First-principles data

Within PBEsol+SOC, InBi (P4/nmm) is found to have a phonon cutoff energy of 15 meV.
Mg3Pt2Au (P4/mmm, tetragonal) was studied in PBEsol+SOC, where its phonon cutoff energy equals 43 meV.
Y2Sc2O (P4/mmm, tetragonal) was studied in r²SCAN, where its phonon cutoff energy equals 61 meV.
Within r²SCAN, Sc2Ga2Te (R-3m, rhombohedral) is found to have a phonon cutoff energy of 34 meV.
Within r²SCAN, La3Ni2B2N3 (I4/mmm, tetragonal) is found to have a phonon cutoff energy of 130 meV.
Within r²SCAN, Zr6RuSb2 (P-62m, hexagonal) is found to have a phonon cutoff energy of 28 meV.
Within r²SCAN, BaPdSn3 (I4mm, tetragonal) is found to have a phonon cutoff energy of 22 meV.
Within r²SCAN, YNi4In (F-43m) is found to have a phonon cutoff energy of 36 meV.